DFT results

r²SCAN gives an AuV₆(101̄0) slab (R3̄, No. 148) (t_film = 12.9 Å) a near-Fermi-level density of states (DOS, window half-width ≈ 0.2 eV) of 1.032 states/eV per atom.
r²SCAN gives a Zn₅Pd₆Mg(010) slab (Cmmm, No. 65) (t_film = 6.1 Å) a near-Fermi-level density of states (DOS, window half-width ≈ 0.2 eV) of 0.425 states/eV per atom.